Calculated properties

When Mo2SSe2Te in P3m1 is calculated with DFT-HSE06 (remark: doubtful: it includes the strain energy of another functional's geometry), the E_f is -0.4 eV atom⁻¹.
When Ta2NbC3 in P4/nmm is calculated with WC, the E_f is -0.7 eV atom⁻¹.